| formula | space group | system | method | result |
|---|---|---|---|---|
| monoclinic Hf₃VS₂Se₆ | Cm, monoclinic | - | r2SCAN+D3(BJ) | lattice constant a 13.66 Å; lattice constant b 3.679 Å; lattice constant c 12.57 Å |
| rhombohedral Y₃Pd₂Al₇ | R-3m, rhombohedral | - | DFT-r2SCAN | lattice constant a 5.487 Å; lattice constant c 25.97 Å |
| monoclinic RuPd₃Ni₂ | P2/m, monoclinic | - | DFT-r2SCAN | lattice constant a 3.783 Å; lattice constant b 3.731 Å; lattice constant c 5.954 Å; density 11.21 g/cm³; mean distance to the nearest neighbour 2.622 Å; mean distance from Ru to its 12 nearest neighbours 2.649 Å |
| La2Pd2Sn | P4/mbm | - | DFT-r2SCAN | lattice constant a 7.946 Å; lattice constant c 3.928 Å; density 8.161 g/cm³; mean distance to the nearest neighbour 2.930 Å; shortest distance between two atoms 2.814 Å |
| orthorhombic TiPt₂Ga | Pmmn, orthorhombic | germanium at the gallium position, 1 out of 8 | DFT-r2SCAN | lattice constant a 4.621 Å; lattice constant b 5.495 Å; lattice constant c 4.740 Å; mean distance from the doped site to its 12 nearest neighbours 2.791 Å; change in volume per atom 0.227 % |
| magnesium metagermanate ilmenite | - | ruthenium at the magnesium position, 1 out of 8 | DFT-HSE06 | lattice constant a 4.936 Å; lattice constant c 13.84 Å; mean distance from the doped site to its 6 nearest neighbours 2.118 Å; change in volume per atom 0.628 % |
| Ti3Pd5 | P4/mmm | Cd substituting for Ti (next to 9 Pd and 5 Ti), 16.7% Cd | DFT-r2SCAN | lattice constant a 3.262 Å; lattice constant c 11.65 Å; mean distance from the doped site to its 14 nearest neighbours 2.941 Å; change in volume per atom 0.980 % |
| NbRuNiAl | I-4m2 | - | DFT-PBEsol | lattice constant a 3.988 Å; lattice constant c 6.946 Å |
| hexagonal Ti₅P₃ | P6₃/mcm, hexagonal | vanadium at the titanium position (5-fold site), 1 out of 20 | DFT-r2SCAN | lattice constant a 7.258 Å; lattice constant c 5.041 Å; mean distance from the doped site to its 5 nearest neighbours 2.508 Å; change in volume per atom -0.705 % |
| Y3BiO7 | Cmcm | - | DFT-r2SCAN | lattice constant a 7.524 Å; lattice constant b 10.65 Å; lattice constant c 7.611 Å |
| PtAu3 | - | (110) film, about 8 Å thick ({100} on the underlying cubic axes) | DFT-PBEsol | lattice constant a 4.072 Å; lattice constant b 8.050 Å; mean distance to the nearest neighbour 2.792 Å; height between the outermost atoms 6.171 Å |
| cubic Hf₃ZrN | Pm-3m, cubic | - | DFT-r2SCAN | lattice constant a 4.510 Å; density 11.60 g/cm³; mean distance to the nearest neighbour 2.442 Å; mean distance from Zr to its 12 nearest neighbours 3.189 Å |